insertion reaction WOF₄ + SiCl₂ → WO(SiCl₂F)F₃ in the gas phase; ωB97X-D3(BJ); q_Hirshfeld(W) in the product 0.82 e; q_Hirshfeld(Si) in the product 0.31 e
homogeneous gas reaction WO₂Cl₂ + HI → WO(OH)Cl₂I (addition route); ωB97X-D3(BJ); q_Hirshfeld(W) in the product 0.69 e
gas-phase reaction WF6 + cyclo[OSiH2OSiH2] → W(OSiH2OSiH2F)F5, second reactant: a molecular model of a siloxane ring of two Si; surface modeled: silica; ωB97X-D3(BJ); q_Hirshfeld(W) in the product 0.97 e; reaction-centre Si charge in the product by Hirshfeld partitioning 0.49 e
homogeneous gas reaction WOF₄ + N₂H₄ → W(NH₂NH)(OH)F₄ (addition route); ωB97X-D3(BJ); q_Hirshfeld(W) in the product 0.88 e
the gas-phase insertion WOCl4 + SiCl2 → WO(SiCl3)Cl3; ωB97X-D3(BJ); q_Hirshfeld(W) in the product 0.58 e; q_Hirshfeld(Si) in the product 0.21 e